{"formula": "LiHgPO4", "sg": "P-421m, No. 113", "xc": "r2SCAN", "mean Bader charge (Li) [e]": 0.90, "mean Bader charge (Hg) [e]": 1.20, "mean Bader charge (P) [e]": 3.86, "mean Bader charge (O) [e]": -1.49}